DFT results

* elementary step MoCl₃* → MoCl₂* + Cl* on β-Mo₂N(001) (Mo/N termination): RPBE//rev-vdW-DF2 (remark: this method puts whole depositions too far uphill) ΔEr (each adsorbed species calculated separately) -0.35 eV
* β-N₄Si₃, (C_{N}–C_{Si}) defect complex, charge 0, spin 1/2, on the N site with 3 Si at a mean 1.73 Å, about Cs symmetry, nucleus: Si with 4 N at 1.72 to 1.77 Å, 4.03 Å from the atom with the most spin, mean of 2 alike: PBEsol on HSE06 geometries (remark: the isotropic part lacks core polarization) ²⁹Si Fermi contact term -4.59 MHz, anisotropic ²⁹Si hyperfine constant b (A∥ = a + 2b) -0.65 MHz
* ferroelectric orthorhombic HfO₂, Ruᵢ: HSE06 hybrid DFT (remark: a lower state may be missing; less sure for a partly filled d or f shell; an unsure finite-size correction; the carriers may be the host's own; a charge may not be stable; the host's gap may be too narrow; this method missed its lab check) transition level ε(+5/+4) measured from the VBM 0.41 eV, transition level ε(+5/+4) measured down from the CBM 5.66 eV
* gas-phase reaction Sn(CH2tBu)Cl3 → SnCl3 + CH2tBu: ωB97M(2)//PBE0-D3(BJ) enthalpy of bond dissociation at 298 K 291.3 kJ/mol
* thermal ALD of Ru on Ru(0001) from RuCl4, then chd, doses: 10 Pa for 2 s then 100 Pa for 10 s, with 5 s purges, chd: 1,3-cyclohexadiene: a mean-field microkinetic model on rev-vdW-DF2 (worse than guessing on published processes) (remark: this model missed its lab check; by-products leave only because the model's crowding weakens their binding; unlimited, CVD-like growth from an endless supply of gas, with solid C favoured; the outcome rests on a by-product's vapour pressure, which is very unsure) net growth per cycle of ruthenium at a deposition temperature of 400 °C 0.72 atoms/nm²
* fluorine incorporated in place of oxygen in an amorphous InGaZnO₄ network quenched at 270 kelvin per picosecond, at an O site originally bonded to Ga at 1.84 Å, Zn at 2.05 Å, In at 2.14 Å, Zn at 2.18 Å, Fermi level at the conduction band minimum, against ½F2 and ½O2: HSE06 hybrid DFT (remark: a learned potential made the glass; not checked against measurements; one site in one model) formation energy in charge state +1 -0.38 eV, formation energy in charge state -1 1.20 eV
* α-quartz O₂Si, (Al_{Si}–As_{Si}) defect complex, charge -1, spin 1/2, about C1 symmetry, nucleus: O with 1 As at 1.69 Å and 1 Al at 1.75 Å, 1.69 Å from the atom with the most spin: HSE06 hybrid DFT (remark: this charge is never the stable one) ¹⁷O A-tensor eigenvalue of smallest magnitude -4.61 MHz, ¹⁷O HFC principal value Aii (second largest in magnitude) -4.86 MHz, ¹⁷O principal hyperfine coupling constant (largest in magnitude) -39.8 MHz, core contribution to the ¹⁷O Fermi contact term 8.55 MHz
* Si(100)-(2×1), with one H on each dimer atom, reaction Si-H* + SiHCl3 → Si-SiHCl2* + HCl, 1.18 nm² cell: r2SCAN+rVV10 length of the new Si-Si bond in the product 2.34 Å